Formula; Space group; Method; Remark; Result
Cd3Al3SbAs2Se3; Cm, no. 8; LDA; -; electron band mass 0.08 m₀
BaMgYWO6; Cm, no. 8; MACE-MPA-0 (machine-learned potential); without LO-TO splitting; highest-frequency Γ mode without LO–TO splitting 726 cm-1